First-principles data

DFT-LDA predicts that tetragonal ScCoC (space group P4_2/mmc) (magnetic moments reversed on every other (100) plane) (remark: doubtful) has a net moment of 0.00 μB/atom.